r2SCAN meta-GGA predicts that an O atom (bonded to 1 Ga and 2 Zn; 1.74 Å from the defect) at interstitial H (charge +1; as a hydroxyl; nearest metals Zn at 2.5 Å, In at 2.6 Å, Zn at 2.6 Å, Ga at 2.7 Å and Zn at 2.9 Å) in low-density a-InGaZnO4 (ρ = 5.53 g/cm³) (remark: such values missed their lab check; a learned potential made the glass; the structure isn't a minimum in HSE06; includes a lasting rearrangement of the glass) has a quadrupole coupling C_Q of ¹⁷O of 3.56 MHz and a field-gradient asymmetry η of 0.30.